Mo2O9Zn3 (P2_1/m, No. 11), n-type carriers
functional: r2SCAN + SOC
remark: The electrons are so heavy that they may hop rather than move in bands, which the calculation assumes
Seebeck coefficient at 600 K and a carrier concentration of 1e+18 cm⁻³: -754 μV/K
Seebeck coefficient at 600 K and a carrier concentration of 1e+19 cm⁻³: -555 μV/K
Seebeck coefficient at 600 K and a carrier concentration of 1e+20 cm⁻³: -358 μV/K
Seebeck coefficient at 600 K and a carrier concentration of 1e+21 cm⁻³: -165 μV/K

strontium pyroantimonate (Imma, No. 74), hole-type charge carriers
functional: r2SCAN + SOC
Seebeck coefficient at 600 K and a carrier concentration of 1e+18 cm⁻³: 737 μV/K
Seebeck coefficient at 600 K and a carrier concentration of 1e+19 cm⁻³: 538 μV/K
Seebeck coefficient at 600 K and a carrier concentration of 1e+20 cm⁻³: 341 μV/K
Seebeck coefficient at 600 K and a carrier concentration of 1e+21 cm⁻³: 150 μV/K

SrIn2P2 (P63/mmc), holes
functional: r2SCAN + SOC
remark: The undoped crystal's own electrons and holes change the coefficient by 10 μV/K or more up to 10¹⁸ per cm³ at 900 K, and the second set's often at heavier doping and lower temperature too. Those values hang on the gap, and on giving electrons and holes the same relaxation time. r2SCAN usually makes a gap too narrow. HSE06 gives these bands a gap of 1.03 eV
Seebeck coefficient at 600 K and a carrier concentration of 1e+18 cm⁻³: 424 μV/K
Seebeck coefficient at 600 K and a carrier concentration of 1e+19 cm⁻³: 233 μV/K
Seebeck coefficient at 600 K and a carrier concentration of 1e+20 cm⁻³: 84 μV/K

MoO8TiY2 (I-4, No. 82), hole-type charge carriers
functional: HSE06 + SOC
Seebeck coefficient at 600 K and a carrier concentration of 1e+18 cm⁻³: 834 μV/K
Seebeck coefficient at 600 K and a carrier concentration of 1e+19 cm⁻³: 635 μV/K
Seebeck coefficient at 600 K and a carrier concentration of 1e+20 cm⁻³: 437 μV/K
Seebeck coefficient at 600 K and a carrier concentration of 1e+21 cm⁻³: 240 μV/K

TiSn3O8 (Immm), electrons
functional: r2SCAN + SOC
Seebeck coefficient at 600 K and a carrier concentration of 1e+18 cm⁻³: -672 μV/K
Seebeck coefficient at 600 K and a carrier concentration of 1e+19 cm⁻³: -474 μV/K
Seebeck coefficient at 600 K and a carrier concentration of 1e+20 cm⁻³: -283 μV/K
Seebeck coefficient at 600 K and a carrier concentration of 1e+21 cm⁻³: -121 μV/K

Zr2Ni2AlBi (I-42d), holes
functional: HSE06 + SOC
Seebeck coefficient at 600 K and a carrier concentration of 1e+18 cm⁻³: 463 μV/K
Seebeck coefficient at 600 K and a carrier concentration of 1e+19 cm⁻³: 558 μV/K
Seebeck coefficient at 600 K and a carrier concentration of 1e+20 cm⁻³: 365 μV/K
Seebeck coefficient at 600 K and a carrier concentration of 1e+21 cm⁻³: 179 μV/K

Ca2P2Zn (Cmc2_1, No. 36), n-type carriers
functional: r2SCAN + SOC
Seebeck coefficient at 600 K and a carrier concentration of 1e+18 cm⁻³: -512 μV/K
Seebeck coefficient at 600 K and a carrier concentration of 1e+19 cm⁻³: -317 μV/K
Seebeck coefficient at 600 K and a carrier concentration of 1e+20 cm⁻³: -144 μV/K
Seebeck coefficient at 600 K and a carrier concentration of 1e+21 cm⁻³: -71 μV/K

CuAu-ordered GaAlN2 (P-4m2), holes
functional: HSE06 + SOC
Seebeck coefficient at 600 K and a carrier concentration of 1e+18 cm⁻³: 737 μV/K
Seebeck coefficient at 600 K and a carrier concentration of 1e+19 cm⁻³: 539 μV/K
Seebeck coefficient at 600 K and a carrier concentration of 1e+20 cm⁻³: 344 μV/K
Seebeck coefficient at 600 K and a carrier concentration of 1e+21 cm⁻³: 172 μV/K

Sr2P4O12·6H2O (P-1, No. 2), hole-type charge carriers
functional: HSE06 + SOC
remark: The holes are so heavy that they may hop rather than move in bands, which the calculation assumes
Seebeck coefficient at 600 K and a carrier concentration of 1e+18 cm⁻³: 782 μV/K
Seebeck coefficient at 600 K and a carrier concentration of 1e+19 cm⁻³: 583 μV/K
Seebeck coefficient at 600 K and a carrier concentration of 1e+20 cm⁻³: 385 μV/K
Seebeck coefficient at 600 K and a carrier concentration of 1e+21 cm⁻³: 190 μV/K

D024 HfPd3 (P6_3/mmc, No. 194), hole-type charge carriers
functional: HSE06 + SOC
Seebeck coefficient at 600 K and a carrier concentration of 1e+18 cm⁻³: 3 μV/K
Seebeck coefficient at 600 K and a carrier concentration of 1e+19 cm⁻³: 3 μV/K
Seebeck coefficient at 600 K and a carrier concentration of 1e+20 cm⁻³: 3 μV/K
Seebeck coefficient at 600 K and a carrier concentration of 1e+21 cm⁻³: 3 μV/K

Na3SbO4 (P2/c), holes
functional: HSE06 + SOC
remark: The holes are so heavy that they may hop rather than move in bands, which the calculation assumes
Seebeck coefficient at 600 K and a carrier concentration of 1e+18 cm⁻³: 846 μV/K
Seebeck coefficient at 600 K and a carrier concentration of 1e+19 cm⁻³: 648 μV/K
Seebeck coefficient at 600 K and a carrier concentration of 1e+20 cm⁻³: 450 μV/K
Seebeck coefficient at 600 K and a carrier concentration of 1e+21 cm⁻³: 249 μV/K

strontium stannate (R-3c, No. 167), hole-type charge carriers
functional: HSE06 + SOC
Seebeck coefficient at 600 K and a carrier concentration of 1e+18 cm⁻³: 778 μV/K
Seebeck coefficient at 600 K and a carrier concentration of 1e+19 cm⁻³: 580 μV/K
Seebeck coefficient at 600 K and a carrier concentration of 1e+20 cm⁻³: 383 μV/K
Seebeck coefficient at 600 K and a carrier concentration of 1e+21 cm⁻³: 195 μV/K